Calculated properties

[G0W0@HSE06] monoclinic Cl1 O8 Pb2 Se2 V1 [P21, No. 4], based on the r2SCAN crystal structure: calculated minimum direct energy gap = 3.30 eV
[GW (G0W0@r²SCAN)] trigonal Co1 In1 O6 Te1 [P312, No. 149]: calculated minimum direct energy gap = 3.18 eV, calculated band gap with SOC = 2.90 eV, calculated Eg^dir (with SOC) = 3.17 eV
[DFT-HSE06] Ba2NbO4 [P21/c]: calculated minimum direct energy gap = 1.36 eV
[rev-vdW-DF2] alpha-arsenic telluride: calculated minimum direct energy gap = 0.47 eV [observed: band gap 1.0 eV (298 K)]
[GW (G0W0@HSE06)] monoclinic Cu2 Na2 S4 Zr1 [C2/m, No. 12]: calculated minimum direct energy gap = 1.11 eV, calculated band gap with SOC = 1.11 eV, calculated Eg^dir (with SOC) = 1.11 eV
[r²SCAN+U] monoclinic Co5 Fe3 Li8 O16 [P2/m, No. 10]: calculated minimum direct energy gap = 1.69 eV
[GW (G0W0@HSE06)] CuGa3As2Se2 [P-4m2]: calculated minimum direct energy gap = 1.27 eV, calculated band gap with SOC = 1.23 eV, calculated Eg^dir (with SOC) = 1.23 eV
[GW (G0W0@HSE06)] trigonal Cu1 La1 P2 Zn1 [P3m1, No. 156]: calculated minimum direct energy gap = 1.38 eV, calculated band gap with SOC = 0.58 eV, calculated Eg^dir (with SOC) = 1.37 eV